The initial uptake of HfI4 with no inhibitor on pristine W(110) compared with an amorphous Si3N4 surface carrying 4.3 NH2 and 4.3 NH groups per nm² (precursor pressure of 10 Pa) was studied in transition-state theory on optB88-vdW//r2SCAN+rVV10 (no better than guessing on published processes) (remark: r2SCAN+rVV10 missed its lab check on sticking probabilities; first steps on ideal surfaces, not a film's selectivity; one patch of a glass that a learned potential made; the slab has a lower form; this approach missed its lab check on selectivity; uptake on Si3N4 may be too high; uptake on W(110) may be too high), where its base-10 logarithm of the uptake rate on W(110) relative to Si3N4 at 150 °C equals 0.0, its base-10 logarithm of the uptake rate on W(110) relative to Si3N4 at 250 °C equals 0.0 and its base-10 logarithm of the uptake rate on W(110) relative to Si3N4 at 350 °C equals 0.0.